r2SCAN meta-GGA predicts that a random alloy of Ga1.875Y0.125Se3 (Cc) has a mixing enthalpy ΔH_mix of 10.1 meV atom⁻¹, a regular-solution interaction parameter of 0.429 eV per shared site, a mass density of 4.87 g cm⁻³ and an excess volume relative to Vegard's law of -0.6 %.
r2SCAN meta-GGA predicts that Ba2TaO5 (101) (Pnma, no. 62) (2 O termination above Ba, from the bulk band edges) has an E_vac − E_CBM of 4.37 eV.
HSE06 hybrid DFT gives the Al_Hf-Y_Hf complex in ferroelectric orthorhombic HfO2 (remark: the host may rearrange around Al_Hf–Y_Hf(+2); the host may rearrange around Al_Hf(+1); the host may rearrange around Y_Hf(+1)) a binding energy of the complex for Al_Hf⁺¹ + Y_Hf⁺¹ -> (Al_Hf-Y_Hf)⁺² (positive means attraction) of 1.40 eV.
r2SCAN+rVV10 with HSE06 band edges predicts that Ag vacancy in Ag2BeSnSe4 (I-42m) has a (0/-1) defect level above the top of the valence band of 0.05 eV and a (0/-1) defect level below the bottom of the conduction band of 0.67 eV.
r2SCAN+rVV10 predicts that ordered In0.25Ga0.75As (210) (P-43m, no. 215) (As termination above 2 Ga, from the bulk band edges) has an E_vac − E_CBM of 4.26 eV.
r2SCAN+rVV10 with HSE06 band edges predicts that the Se_As defect in In3AsSe6 (P-1, no. 2) (defect formation energy minimized over growth conditions) has a defect formation energy of the +1 charge state for E_F at the valence band edge of 0.14 eV and a defect formation energy of the -1 charge state for E_F at the valence band edge of 1.69 eV.
r2SCAN meta-GGA gives Tm6ReO12 (14-50) (R-3, no. 148) (2 O termination above Tm6ReO8) (remark: 4f levels left out) an energy of filled surface states above the top of the valence band of 0.20 eV and a direction-averaged surface stress (tensile positive) of 0.2 N/m.
r2SCAN with HSE06 band edges gives Cu on Si's site in Tb3CuSiSe7 (P63) (remark: further charges may be stable; 4f levels left out) a (-2/-3) defect level above the top of the valence band of 1.34 eV and a (-2/-3) defect level below the bottom of the conduction band of 1.01 eV.
r2SCAN+rVV10 predicts that In2S5 (C2/c) has a theoretical monolayer energy gap of 1.60 eV.
r2SCAN meta-GGA gives Au2HfAl (110) (Fm-3m, no. 225) (Au2HfAl termination above Au2HfAl) a γ_surf of 1.40 J/m^2.
r2SCAN meta-GGA predicts that rock-salt CrN (210) (CrN termination above CrN) has a γ_surf of 2.47 J/m^2.
r2SCAN meta-GGA gives BaPtSi3 (001) (I4mm, no. 107) (a half-occupied layer of Ba termination above Si and, on the other side, a half-occupied layer of Ba termination above Pt) a mean surface energy γ of 0.96 J/m^2 and a directionally averaged mean tensile surface stress f of 0.4 N/m.